Calculated properties

F₁₁SrTe₂ (Ibam, no. 72) was studied in r2SCAN shifted to the HSE06 gap, where its refractive index n_a at 589 nm equals 2.87, its refractive index n_b at 589 nm equals 4.66 and its refractive index along the c axis at 589 nm equals 1.54. InCl₄ (indium chloride) (C2/m, no. 12) was studied in r2SCAN+rVV10 shifted to the HSE06 gap, where its principal refractive index at 589 nm (axis nearly normal to the ab plane) equals 1.67, its refractive index n_b at 589 nm equals 1.68 and its refractive index at 589 nm for light polarized at 8° to a equals 1.77. europium(II) hydride (EuH₂) (Pnma, no. 62) was studied in r2SCAN shifted to the HSE06 gap, where its refractive index n_a at 589 nm equals 3.48, its refractive index n_b at 589 nm equals 3.22 and its refractive index along the c axis at 589 nm equals 3.91. Ta₂NbO₆ (tantalum niobium oxide) (P4₂/mnm, no. 136) was studied in r2SCAN shifted to the HSE06 gap, where its index of refraction at 589 nm for light polarized perpendicular to the c-axis equals 1.45 and its refractive index along the c axis at 589 nm equals 5.89. Within r2SCAN+rVV10 shifted to the HSE06 gap, CuAuF₅ (copper gold fluoride) (C2/c, no. 15) is found to have a refractive index at 589 nm for light polarized at 32° to a of 1.61, a refractive index at 589 nm at 35° to the c axis of 1.87 and a refractive index n_b at 589 nm of 1.88. Within r2SCAN shifted to the HSE06 gap, Ca2TiSnSi2O10 (P-1) is found to have a refractive index at 589 nm in a direction 36° from the b axis of 1.81, a refractive index at 589 nm for light polarized at 15° to a of 1.84 and a refractive index at 589 nm at 28° to the c axis of 1.91. Pb(PF6)F (P-1) was studied in r2SCAN shifted to the HSE06 gap+SOC, where its refractive index at 589 nm in a direction 23° from the b axis equals 1.59, its refractive index at 589 nm at 49° to the c axis equals 1.62 and its refractive index at 589 nm for light polarized at 17° to a equals 1.64. KPbScBr₆ (potassium lead scandium bromide) (P3̄1c, no. 163) was studied in r2SCAN shifted to the HSE06 gap+SOC, where its index of refraction at 589 nm for light polarized perpendicular to the c-axis equals 2.03 and its refractive index along the c axis at 589 nm equals 1.93. Li₂MnS₃ (lithium manganese sulfide) (C2/m, no. 12) was studied in r2SCAN shifted to the HSE06 gap, where its refractive index at 589 nm for light polarized at 43° to a equals 3.02, its refractive index n_b at 589 nm equals 3.79 and its refractive index at 589 nm at 24° to the c axis equals 3.75. K₂Li₂US₄ (potassium lithium uranium sulfide) (C2/m, no. 12) was studied in r2SCAN shifted to the HSE06 gap, where its refractive index along the c axis at 589 nm equals 1.98, its index of refraction for 589 nm light polarized perpendicular to the bc-plane equals 2.06 and its refractive index n_b at 589 nm equals 2.21. Within r2SCAN+rVV10 shifted to the HSE06 gap, C₁₅H₁₈N₂ (P1̄, no. 2) is found to have a refractive index at 589 nm for light polarized at 39° to a of 1.65, a refractive index at 589 nm at 52° to the c axis of 1.82 and a refractive index at 589 nm in a direction 42° from the b axis of 1.98. bismuth tellurochloride (BiTeCl) (P3m1, no. 156) was studied in r2SCAN shifted to the HSE06 gap+SOC, where its index of refraction at 589 nm for light polarized perpendicular to the c-axis equals 3.62 and its refractive index along the c axis at 589 nm equals 3.20. Within r2SCAN+rVV10 shifted to the HSE06 gap, Cs₂SeTe₂V (C2/m, no. 12) is found to have a refractive index n_b at 589 nm of 2.18, a refractive index at 589 nm for light polarized at 13° to a of 2.77 and a refractive index at 589 nm at 49° to the c axis of 3.11. Within r2SCAN+rVV10 shifted to the HSE06 gap, K₂Na₂HgAs₂ (potassium sodium mercury arsenide) (R3̄m, no. 166) is found to have an index of refraction at 589 nm for light polarized perpendicular to the c-axis of 2.51 and a refractive index along the c axis at 589 nm of 3.60. Within r2SCAN+rVV10 shifted to the HSE06 gap, Ga₂HgSSe₃ (P1, no. 1) is found to have a refractive index at 589 nm at 32° to the c axis of 2.89, a refractive index at 589 nm for light polarized at 44° to a of 3.01 and a refractive index at 589 nm in a direction 46° from the b axis of 3.09. Within r2SCAN+rVV10 shifted to the HSE06 gap, AgI₃MnO₉ (P1̄, no. 2) is found to have an index of refraction at 589 nm for light polarized almost perpendicular to the ac-plane of 2.09, a refractive index at 589 nm at 28° to the c axis of 2.19 and a refractive index at 589 nm for light polarized at 28° to a of 2.20. Cl₁₆Ga₄Hg₁₁P₄ (C2/m, no. 12) was studied in r2SCAN+rVV10 shifted to the HSE06 gap, where its refractive index n_b at 589 nm equals 2.12, its refractive index at 589 nm for light polarized at 5° to a equals 2.15 and its principal refractive index at 589 nm (axis nearly normal to the ab plane) equals 2.70. Tl2In3Br5 (C2/m) was studied in r2SCAN+rVV10 shifted to the HSE06 gap, where its refractive index n_b at 589 nm equals 2.67, its refractive index at 589 nm at 14° to the c axis equals 2.68 and its refractive index at 589 nm for light polarized at 44° to a equals 2.68. Li₂Cu₂NpS₄ (lithium copper neptunium sulfide) (C2/m, no. 12) was studied in r2SCAN shifted to the HSE06 gap, where its refractive index at 589 nm at 28° to the c axis equals 2.59, its refractive index n_b at 589 nm equals 2.76 and its refractive index at 589 nm for light polarized at 59° to a equals 3.51. RbIn₄I₅ (rubidium indium iodide) (I4/m, no. 87) was studied in r2SCAN+rVV10 shifted to the HSE06 gap, where its index of refraction at 589 nm for light polarized perpendicular to the c-axis equals 2.77 and its refractive index along the c axis at 589 nm equals 2.93. Within r2SCAN+rVV10 shifted to the HSE06 gap, K₄Y₃NpS₈ (potassium yttrium neptunium sulfide) (R3̄m, no. 166) is found to have an index of refraction at 589 nm for light polarized perpendicular to the c-axis of 2.57 and a refractive index along the c axis at 589 nm of 2.14. CrO₂₄P₆Ti₂V₃ (P1, no. 1) was studied in r2SCAN+U shifted to the HSE06 gap, where its refractive index at 589 nm at 48° to the c axis equals 1.79, its refractive index at 589 nm in a direction 48° from the b axis equals 1.80 and its refractive index at 589 nm for light polarized at 25° to a equals 1.88. Cl₈H₂KTa (P1̄, no. 2) was studied in r2SCAN+rVV10 shifted to the HSE06 gap, where its refractive index at 589 nm at 33° to the c axis equals 1.84, its refractive index at 589 nm for light polarized at 31° to a equals 1.85 and its refractive index at 589 nm in a direction 59° from the b axis equals 1.90. C₂HK₅N₄ (P4/ncc, no. 130) was studied in r2SCAN+rVV10 shifted to the HSE06 gap, where its index of refraction at 589 nm for light polarized perpendicular to the c-axis equals 1.62 and its refractive index along the c axis at 589 nm equals 1.86.